Q: What does PBEsol give for Sc2ZnO4 (R3m) (at 12 GPa)?
A: The volume per atom is 11 Å³ per atom.

Task: estimate the HSE06 result for SrCuSeF (P4/nmm) (-2% uniaxial strain along [110]) (remark: without LO-TO splitting).
Answer: highest optical phonon frequency at Γ 310 cm^-1

Task: estimate the r2SCAN result for Bi6S2Se2Te5 (C2/m).
Answer: computed min. direct gap 0.843 eV

Q: What does r2SCAN+SOC give for Ca2AuAl7 (P4mm, #99)?
A: The ΔE_f is -0.4 eV per atom.

Q: What does r2SCAN give for PdAuZn (Cm) (-2.25% biaxial strain in the (001) plane)?
A: The longest Zn–neighbour distance in the first coordination sphere is 3.075 Å and the out-of-plane strain normal to (001) is 2.950 %.

Task: estimate the EAM (force field) result for PdPt5Ag2 (P2/m, #10).
Answer: transverse sound velocity v_t of the polycrystalline aggregate 1.766 km/s and Debye temperature derived from elastic moduli 239.6 K

Task: estimate the SCAN result for SbRh3 (Pm-3m, #221) (+1.2% biaxial strain in the (001) plane).
Answer: computed energy gap 0.0 eV

Task: estimate the HSE06 result for YSeO (Cmce).
Answer: ΔE_f -2.7 eV per atom

Q: What does PBEsol give for Ca3PN3 (P4/mmm, #123)?
A: The N(E) within ~0.2 eV of E_F is 0.411 states/eV per atom, the G_Hill is 58.38 GPa, the Hill-averaged Young's modulus is 141.8 GPa, the c11 is 136.1 GPa, the c12 is 52.44 GPa and the c13 is 47.08 GPa.

Q: What does HSE06 give for LuWO4 (P2/c, #13) (at 5 GPa) (remark: doubtful: the run may have ended in a false, metastable or unconverged electronic or spin state)?
A: The N(E) within ~0.4 eV of E_F is 0.219 states/eV per atom.

Task: estimate the r2SCAN result for Pb3SnS4 (R-3m, #166) (at 4 GPa).
Answer: ΔV/V -5.944 %

Task: estimate the PBEsol result for MgTi2Zr (P4mm, #99).
Answer: volume per atom 19 Å³ per atom